Simulation summary

Task: estimate the r2SCAN result for the (001) surface plane of VCdAgO4 [Pnma, orthorhombic].
Answer: specific surface energy 0.7 J m-2

Q: What does r2SCAN give for the (100) surface plane of Al2Ca3P4 [C2/c, monoclinic]?
A: The specific surface energy is 0.8 J m-2.

Task: estimate the r2SCAN result for the (001) surface plane of La12Y11AlO48 [Cm, monoclinic].
Answer: specific surface energy 0.8 J m-2

Task: estimate the r2SCAN+rVV10 result for the (11-2) surface plane of neodymium diselenide (NdSe2) [P2_1/c, monoclinic].
Answer: specific surface energy 0.8 J m-2

Task: estimate the r2SCAN result for the (100) surface plane of Pt2Zr4N [Fd-3m, cubic].
Answer: specific surface energy 2.1 J m-2

Q: What does r2SCAN give for the (100) surface plane of LiGeBO4 [I-4, tetragonal]?
A: The specific surface energy is 1.7 J m-2.

Q: What does r2SCAN give for the (10-13) surface of Pd3Au2Bi [P-3m1]?
A: The specific surface energy is 1.0 J m-2.

Task: estimate the r2SCAN result for the (210) surface plane of HoPr2Si2 [P4/mbm, tetragonal].
Answer: specific surface energy 1.2 J m-2

Task: estimate the r2SCAN result for the (10-10) surface of Na2ReO3 [P63/mcm].
Answer: specific surface energy 0.6 J m-2

Q: What does r2SCAN give for the (115) surface plane of GaTi2Ge3 [Amm2, orthorhombic]?
A: The specific surface energy is 1.4 J m-2.

Q: What does r2SCAN give for the (211) surface plane of L21 Zn2AuCu?
A: The specific surface energy is 1.1 J m-2.

Q: What does r2SCAN give for the (113) surface plane of Ru8La3B6 [Fmmm, orthorhombic]?
A: The specific surface energy is 1.9 J m-2.

Task: estimate the r2SCAN+rVV10 result for the (331) surface plane of ZnMg3Se4 [P-43m, cubic].
Answer: specific surface energy 0.8 J m-2

Task: estimate the r2SCAN result for the (001) surface plane of Ga2ZnNi5 [Cmmm, orthorhombic] (no spin).
Answer: specific surface energy 2.1 J m-2

Q: What does r2SCAN+rVV10 give for the (11-20) surface plane of hexagonal BiRb3?
A: The specific surface energy is 0.3 J m-2.

Q: What does r2SCAN give for the (110) surface plane of Sc8Ag7Ba16LiO32 [I4/mmm, tetragonal] (remark: may be polar)?
A: The specific surface energy is 1.3 J m-2.